Crystal	Symmetry	Case	Functional	Remark	Volume [Å³ per atom]
thallium(III) arsenate	I-4	-	LDA	doubtful: it relaxed to a cell whose proportions differ from the given one's by over 8%	15.6
ordered W0.5Mo0.5Al5	P312	-1% biaxial strain in the (0001) plane	EAM (force field)	-	16.8
GeBi2Se2Te2	I-4m2	-	PBE	-	31.8
PbCdSe2	R-3m	-	PBEsol	-	25.3
RuMn	Pm-3m	-	PET-OMat-S (machine-learned potential)	-	13.4
GeSi2N4	Pm	+1% biaxial strain in the (100) plane	GFN1-xTB (tight binding)	-	11.9
Au4Mn	I4/m	-	PET-OMat-S (machine-learned potential)	-	17.3
ordered Cd0.75Zn0.25S	Pm	-1% biaxial strain in the (001) plane	PET-MAD-S 1.6 (machine-learned potential)	-	23.5
W2Mo2S3Se5	Cm	+2% biaxial strain in the (100) plane	PBE+D3(BJ)	-	19.5
Ga2In4As3Sb3	Amm2	at 6 GPa	PET-MAD-S 1.6 (machine-learned potential)	-	22.5
MoWNbSi6	Fmm2	-	PBE	-	14.0
PbSiGe2	R3m	-	r²SCAN	-	26.3